DFT results

1. AgScZrS4 [Imma]: r2SCAN mean on-site force constant Φ_ii of Ag 57 N/m, mean on-site force constant Φ_ii of Sc 127 N/m, mean on-site force constant Φ_ii of Zr 153 N/m, mean on-site force constant Φ_ii of S 125 N/m
2. Fe12O13 [P1]: r2SCAN+U mean on-site force constant Φ_ii of Fe 162 N/m, mean on-site force constant Φ_ii of O 152 N/m
3. Ca3Al2Si2 [Immm]: r2SCAN mean on-site force constant Φ_ii of Ca 61 N/m, mean on-site force constant Φ_ii of Al 125 N/m, mean on-site force constant Φ_ii of Si 104 N/m
4. CoAsS [P213]: r2SCAN mean on-site force constant Φ_ii of Co 255 N/m, mean on-site force constant Φ_ii of As 224 N/m, mean on-site force constant Φ_ii of S 211 N/m
5. bridgmanite (MgSiO3) [Pnma]: r2SCAN mean on-site force constant Φ_ii of Mg 171 N/m, mean on-site force constant Φ_ii of Si 462 N/m, mean on-site force constant Φ_ii of O 306 N/m
6. LiMnF4·H2O [Pnma]: r2SCAN+U mean on-site force constant Φ_ii of Li 51 N/m, mean on-site force constant Φ_ii of Mn 419 N/m, mean on-site force constant Φ_ii of O 600 N/m, mean on-site force constant Φ_ii of H 288 N/m, mean on-site force constant Φ_ii of F 123 N/m
7. As2Se3 [P-1]: r2SCAN+rVV10 mean on-site force constant Φ_ii of As 155 N/m, mean on-site force constant Φ_ii of Se 115 N/m
8. Nd3TaO7 [C2221]: r2SCAN mean on-site force constant Φ_ii of Nd 211 N/m, mean on-site force constant Φ_ii of Ta 462 N/m, mean on-site force constant Φ_ii of O 182 N/m
9. YbB2O4 [Pbcn]: r2SCAN mean on-site force constant Φ_ii of Yb 107 N/m, mean on-site force constant Φ_ii of B 632 N/m, mean on-site force constant Φ_ii of O 388 N/m
10. γ-GeSe [P63mc]: r2SCAN+rVV10 mean on-site force constant Φ_ii of Ge 100 N/m, mean on-site force constant Φ_ii of Se 100 N/m
11. β-Y2Si2O7 [C2/m]: r2SCAN mean on-site force constant Φ_ii of Y 250 N/m, mean on-site force constant Φ_ii of Si 720 N/m, mean on-site force constant Φ_ii of O 300 N/m
12. PrEr3S6 [P21/m]: r2SCAN mean on-site force constant Φ_ii of Pr 121 N/m, mean on-site force constant Φ_ii of Er 138 N/m, mean on-site force constant Φ_ii of S 112 N/m
13. SrAgBiSe3 [P21/m]: r2SCAN+rVV10 mean on-site force constant Φ_ii of Ag 54 N/m, mean on-site force constant Φ_ii of Sr 56 N/m, mean on-site force constant Φ_ii of Bi 83 N/m, mean on-site force constant Φ_ii of Se 75 N/m
14. K2NiVS4 [Fddd]: r2SCAN+rVV10 mean on-site force constant Φ_ii of K 25 N/m, mean on-site force constant Φ_ii of Ni 142 N/m, mean on-site force constant Φ_ii of V 356 N/m, mean on-site force constant Φ_ii of S 137 N/m
15. Cu2B2Se3S [C2]: r2SCAN mean on-site force constant Φ_ii of Cu 82 N/m, mean on-site force constant Φ_ii of B 189 N/m, mean on-site force constant Φ_ii of Se 204 N/m, mean on-site force constant Φ_ii of S 221 N/m
16. SrGa2Se4 [Cccm]: r2SCAN+rVV10 mean on-site force constant Φ_ii of Sr 57 N/m, mean on-site force constant Φ_ii of Ga 162 N/m, mean on-site force constant Φ_ii of Se 118 N/m